| compound | space group | system | method | remark | result |
|---|---|---|---|---|---|
| K₂GeI₆O₁₈ | #148 | point defect Oᵢ, in equilibrium with the host's decomposition products | r²SCAN with HSE06 band edges | - | formation energy at the VBM for charge state +3 -1.39 eV; formation energy at the VBM for charge state +2 -0.84 eV; formation energy at the VBM for charge state +1 0.31 eV |
| orthorhombic barium germanate | - | point defect La_Ba, in the growth limit that most favours this defect | r²SCAN with HSE06 band edges | - | formation energy at the VBM for charge state +1 -2.81 eV; formation energy at the VBM for charge state -1 6.18 eV |
| hafnium(IV) nitride (Hf₃N₄) | #12 | point defect Co_Hf, Wyckoff position 4i (0.23, 0, 0.73), at the chemical potential limit that most favours the defect | r²SCAN with HSE06 band edges | further charges may be stable | formation energy at the VBM for charge state +3 2.18 eV |
| ZnCd₂Te₂Se | #36 | point defect Mn_Zn, in the growth limit that most favours this defect | r²SCAN+rVV10 with HSE06 band edges | further charges may be stable | formation energy at the VBM for charge state +2 0.69 eV; formation energy at the VBM for charge state +1 0.29 eV; formation energy at the VBM for charge state 0 0.10 eV |
| rhombohedral barium titanate | - | point defect Al_Ti, in the growth limit that most favours this defect | r²SCAN with HSE06 band edges | - | formation energy at the VBM for charge state +1 0.96 eV; formation energy at the VBM for charge state 0 1.69 eV |
| scheelite-type KTcO4 | I41/a | W on Tc's site, in the growth that favours it most | r²SCAN with HSE06 band edges | further charges may be stable | formation energy at the VBM for charge state +1 0.59 eV; formation energy at the VBM for charge state 0 1.62 eV; formation energy at the VBM for charge state -1 4.28 eV |
| Sn₂ZnO₅ | #63 | point defect Sn_Zn, in the growth limit that most favours this defect | r²SCAN with HSE06 band edges | further charges may be stable | formation energy at the VBM for charge state 0 0.61 eV |
| terbium phosphate (TbPO₄) | #141 | point defect Mn_Tb, in the growth limit that most favours this defect | r²SCAN with HSE06 band edges | - | formation energy at the VBM for charge state +1 1.07 eV |
| SnHfSi₂O₇ | #5 | point defect Hf_Si, in the growth limit that most favours this defect | r²SCAN with HSE06 band edges | further charges may be stable | formation energy at the VBM for charge state 0 1.54 eV; formation energy at the VBM for charge state -1 4.62 eV; formation energy at the VBM for charge state -2 7.59 eV |
| LaV₂O₉I | #57 | point defect Si_V, 4c site (0.47, 0.25, 0), in equilibrium with the host's decomposition products | r²SCAN with HSE06 band edges | further charges may be stable | formation energy at the VBM for charge state 0 1.94 eV; formation energy at the VBM for charge state -1 3.33 eV |
| Hf₃CeO₈ | #2 | point defect V_Ce, in the growth limit that most favours this defect | r²SCAN with HSE06 band edges | - | formation energy at the VBM for charge state +4 1.80 eV |
| Nb₂O₁₄S₃ | #33 | point defect Nbᵢ, in the growth limit that most favours this defect | r²SCAN with HSE06 band edges | further charges may be stable | formation energy at the VBM for charge state +3 -5.46 eV; formation energy at the VBM for charge state +2 -2.66 eV; formation energy at the VBM for charge state +1 1.50 eV; formation energy at the VBM for charge state 0 5.22 eV |
| Na2HfSi2O7 | P-1 | Al on Hf's site, in the growth that favours it most | r²SCAN with HSE06 band edges | further charges may be stable | formation energy at the VBM for charge state 0 1.75 eV; formation energy at the VBM for charge state -1 3.79 eV |
| CuSrSeF | #129 | point defect O_F, in the growth limit that most favours this defect | r²SCAN with HSE06 band edges | - | formation energy at the VBM for charge state 0 0.58 eV; formation energy at the VBM for charge state -1 0.69 eV |
| AcSF | #129 | point defect Ce_Ac, in the growth limit that most favours this defect | r²SCAN with HSE06 band edges | - | formation energy at the VBM for charge state 0 0.15 eV |
| calcium metagermanate perovskite | #62 | point defect Geᵢ, in the growth limit that most favours this defect | r²SCAN with HSE06 band edges | further charges may be stable | formation energy at the VBM for charge state +4 -4.15 eV; formation energy at the VBM for charge state +3 -1.58 eV; formation energy at the VBM for charge state +2 0.67 eV |
| Nb₃TiO₆ | #148 | point defect Cl_O, Wyckoff site 18f, x = 0.08, y = 0.24, z = 0.17, optimal growth conditions for forming this defect | r²SCAN with HSE06 band edges | - | formation energy at the VBM for charge state +1 0.61 eV; formation energy at the VBM for charge state 0 1.90 eV |
| AgAlGe2O6 | C2/c | Ga on Ge's site, in equilibrium with the phases into which the crystal would decompose | r²SCAN with HSE06 band edges | further charges may be stable | formation energy at the VBM for charge state 0 0.83 eV |
| polar orthorhombic zirconia | - | point defect Feᵢ, in the growth limit that most favours this defect | r²SCAN with HSE06 band edges | further charges may be stable | formation energy at the VBM for charge state +1 0.23 eV |
| BaAl2(P2O7)2 | P-1 | Ti on Al's site, in the growth that favours it most | r²SCAN with HSE06 band edges | - | formation energy at the VBM for charge state 0 0.74 eV |
| ordered Hf₀.₇₅Ti₀.₂₅O₂ | #2 | point defect Cr_Hf, Wyckoff position 2i (0.22, 0.79, 0.77), at the chemical potential limit that most favours the defect | r²SCAN with HSE06 band edges | - | formation energy at the VBM for charge state +2 -1.60 eV; formation energy at the VBM for charge state +1 -0.48 eV; formation energy at the VBM for charge state 0 1.06 eV; formation energy at the VBM for charge state -1 3.12 eV |
| gamma-tantalum oxynitride | - | point defect W_Ta, Wyckoff position 4i (0.19, 0, 0.8), at the chemical potential limit that most favours the defect | r²SCAN with HSE06 band edges | - | formation energy at the VBM for charge state +1 -1.62 eV |
| silver orthosilicate (Ag₄SiO₄) | #86 | point defect Agᵢ, in equilibrium with the host's decomposition products | r²SCAN with HSE06 band edges | - | formation energy at the VBM for charge state +1 0.59 eV |
| Bi₂Ba₂O₇ | #74 | point defect Mn_Bi, 4b (0, 0, 0.5), μi set by the competing phases the host would decompose into | r²SCAN with HSE06 band edges | further charges may be stable | formation energy at the VBM for charge state +2 0.68 eV; formation energy at the VBM for charge state +1 1.30 eV |
| Ti3GeO8 | C222 | Ge on Ti's site, site 2a at 0 0 0, in the growth that favours it most | r²SCAN with HSE06 band edges | - | formation energy at the VBM for charge state 0 0.32 eV |
| tetragonal scheelite bismuth vanadate | #88 | vanadium self-interstitial, in the growth limit that most favours this defect | r²SCAN with HSE06 band edges | further charges may be stable | formation energy at the VBM for charge state +1 -0.20 eV |
| NaHf₂As₃O₁₂ | #167 | point defect Al_Hf, in the growth limit that most favours this defect | r²SCAN with HSE06 band edges | further charges may be stable | formation energy at the VBM for charge state 0 1.94 eV; formation energy at the VBM for charge state -1 3.65 eV |
| lead tetraborate (PbB₄O₇) | #31 | point defect C_O, Wyckoff site 4b, x = 0.22, y = 0.87, z = 0.32, growth conditions minimizing the defect formation energy | r²SCAN with HSE06 band edges | further charges may be stable | formation energy at the VBM for charge state +4 -2.14 eV; formation energy at the VBM for charge state +3 0.11 eV |
| grossular garnet Al₂Ca₃Si₃O₁₂ | - | point defect Ti_Al, in the growth limit that most favours this defect | r²SCAN with HSE06 band edges | - | formation energy at the VBM for charge state 0 0.14 eV |
| Er2Ge2O7 | P41212 | Al on Ge's site, in the growth that favours it most | r²SCAN with HSE06 band edges | further charges may be stable | formation energy at the VBM for charge state 0 2.16 eV; formation energy at the VBM for charge state -1 3.59 eV |
| Ga₂GeO₅ | #63 | point defect Oᵢ, in the growth limit that most favours this defect | r²SCAN with HSE06 band edges | - | formation energy at the VBM for charge state +3 -0.41 eV; formation energy at the VBM for charge state +2 0.50 eV |
| Ba2TiSnO6 | Fm-3m | Al on Ti's site, in the growth that favours it most | r²SCAN with HSE06 band edges | - | formation energy at the VBM for charge state 0 1.77 eV |